## bare Mo(110) slab, surface Mo atom (bonded to 10 Mo, and to C of the adsorbate; 0.1 Å above the adsorbate-free surface's top heavy atom; one of 2 alike) beside reacted tricarbonyl(2,3-dimethylbutadiene)ruthenium (split into C8H10O2Ru (on Mo) and CO (on Mo)), θ = 0.89 nm⁻²
r²SCAN+rVV10 results
remark: other products may be lower
length of the shortest molybdenum–molybdenum bond: 2.63 Å
maximum Mo–Mo bond length: 3.15 Å
substrate–adsorbate bond distance d(Mo–C): 2.12 Å